Task: estimate the HSE06 + Boltzmann transport with a constant relaxation time result for B2 CdCa (geometry optimized at the r²SCAN level) (remark: the same calculation in r2SCAN missed its lab check on Hall coefficients for a constant mean free path).
Answer: initial slope dρ_H/dB of the ordinary Hall resistivity at 295 K (negative if electron-like) -0.159 ×10⁻¹⁰ m³/C

Task: estimate the HSE06 + Boltzmann transport with a constant mean free path result for Pu2C3-type Y2C3 (geometry optimized at the r²SCAN level) (remark: the same calculation in r2SCAN missed its lab check).
Answer: initial slope dρ_H/dB of the ordinary Hall resistivity at 295 K (negative if electron-like) 24.4 ×10⁻¹⁰ m³/C

Task: estimate the r2SCAN + Boltzmann transport with a constant mean free path result for LaIr4B4 (space group P42/n) (r2SCAN structure) (remark: this method missed its lab check; so anisotropic that a polycrystal's value can lie far from the mean).
Answer: normal Hall coefficient at 295 K (low field along a, negative for n-type conduction) 4.17 ×10⁻¹⁰ m³/C, 295 K low-field ordinary Hall coefficient (B along c, electrons negative, holes positive) -35.0 ×10⁻¹⁰ m³/C and low-field ordinary Hall constant at 295 K, averaged over field directions (positive if hole-like) -8.88 ×10⁻¹⁰ m³/C

Q: What does r2SCAN + Boltzmann transport with a constant mean free path give for orthorhombic Sn4NiLu (space group Cmmm) (r²SCAN meta-GGA geometry, axes labelled b, c, a from longest to shortest) (remark: this method missed its lab check; a component's sign depends on the scattering that is assumed; the bands' parts of the mean Hall coefficient nearly cancel, so unequal scattering could change even its sign; so anisotropic that a polycrystal's value can lie far from the mean)?
A: The normal Hall coefficient at 295 K (low field along a, negative for n-type conduction) is 1.50 ×10⁻¹⁰ m³/C, the low-field Hall coefficient R0 for H ∥ b at T = 295 K is 0.263 ×10⁻¹⁰ m³/C, the 295 K low-field ordinary Hall coefficient (B along c, electrons negative, holes positive) is 5.54 ×10⁻¹⁰ m³/C and the low-field ordinary Hall constant at 295 K, averaged over field directions (positive if hole-like) is 2.44 ×10⁻¹⁰ m³/C.

Task: estimate the LAK + Boltzmann transport with a constant relaxation time result for orthorhombic RhScSi (space group Pnma) (r²SCAN geometry, b < a < c setting) (remark: the same calculation in r2SCAN missed its lab check on Hall coefficients for a constant mean free path; the mean Hall coefficient's sign depends on the scattering that is assumed).
Answer: normal Hall coefficient at 295 K (low field along a, negative for n-type conduction) 2.06 ×10⁻¹⁰ m³/C, low-field Hall coefficient R0 for H ∥ b at T = 295 K 1.49 ×10⁻¹⁰ m³/C, 295 K low-field ordinary Hall coefficient (B along c, electrons negative, holes positive) -3.29 ×10⁻¹⁰ m³/C and low-field ordinary Hall constant at 295 K, averaged over field directions (positive if hole-like) 0.085 ×10⁻¹⁰ m³/C

Task: estimate the r2SCAN + Boltzmann transport with a constant relaxation time result for hexagonal Ni4YB (space group P6/mmm) (geometry optimized at the r²SCAN level) (remark: this method missed its lab check on Hall coefficients for a constant mean free path; a component's sign depends on the scattering that is assumed; so anisotropic that a polycrystal's value can lie far from the mean).
Answer: normal Hall coefficient at 295 K (low field along a, negative for n-type conduction) 2.31 ×10⁻¹⁰ m³/C, 295 K low-field ordinary Hall coefficient (B along c, electrons negative, holes positive) 2.69 ×10⁻¹⁰ m³/C and low-field ordinary Hall constant at 295 K, averaged over field directions (positive if hole-like) 2.44 ×10⁻¹⁰ m³/C

Task: estimate the PBEsol + Boltzmann transport with a constant mean free path result for hexagonal Rh6CaAs4 (space group P-6m2) (geometry optimized at the r²SCAN level) (remark: the same calculation in r2SCAN missed its lab check).
Answer: normal Hall coefficient at 295 K (low field along a, negative for n-type conduction) -1.22 ×10⁻¹⁰ m³/C, 295 K low-field ordinary Hall coefficient (B along c, electrons negative, holes positive) 1.78 ×10⁻¹⁰ m³/C and low-field ordinary Hall constant at 295 K, averaged over field directions (positive if hole-like) -0.221 ×10⁻¹⁰ m³/C

Task: estimate the r2SCAN + Boltzmann transport with electron-phonon scattering result for L12 Rh3Zr (remark: this method missed its lab check on Hall coefficients for a constant mean free path).
Answer: initial slope dρ_H/dB of the ordinary Hall resistivity at 295 K (negative if electron-like) 2.38 ×10⁻¹⁰ m³/C and phonon-limited Hall mobility μH at 295 K 20 cm2/V·s